DFT results

crystal & space group & functional & volume [Å3/atom] \\
\hline
CdAl4As4S & R3m & r2SCAN+rVV10 & 23.1 \\